Computed values

With r2SCAN, we obtain for MoP5 (space group P21/m, No. 11) a density of 3.89 g/cm³, an energy above competing phases of 149 meV/atom, a cohesive energy of 3.94 eV/atom and a states at Fermi level of 0.37 per eV per atom.

Calculations on Th3Zr2Pt5Sn5 (space group C2, No. 5) with r2SCAN yield a density of 11.12 g/cm³, an energy above competing phases of 38 meV/atom and a cohesive energy of 6.06 eV/atom.

Calculations on BaFe2Se4 (space group Cccm, No. 66) with r2SCAN yield a density of 4.76 g/cm³ and a cohesive energy of 4.10 eV/atom.

Calculations on La2O2Te (space group I4/mmm) with r2SCAN+rVV10 yield a density of 6.57 g/cm³, an energy above competing phases of -220 meV/atom and a cohesive energy of 6.67 eV/atom.

With PBE, we obtain for Li2MgBr4 (space group Cmmm) a density of 3.48 g/cm³, an energy above competing phases of 17 meV/atom and a cohesive energy of 2.99 eV/atom.

Calculations on CsRbO2 (space group C2221, No. 20) with r2SCAN yield a density of 4.29 g/cm³, an energy above competing phases of 14 meV/atom and a cohesive energy of 2.90 eV/atom.

Calculations on CsRbMn2H6 (space group Fm-3m, No. 225) with r2SCAN+rVV10 yield a density of 4.00 g/cm³, an energy above competing phases of 82 meV/atom and a cohesive energy of 2.38 eV/atom.

Calculations on Y2Rh3B3C2 (space group P4/nmm, No. 129) with r2SCAN+rVV10 yield a density of 7.17 g/cm³, an energy above competing phases of 29 meV/atom, a cohesive energy of 6.71 eV/atom and a states at Fermi level of 0.34 per eV per atom.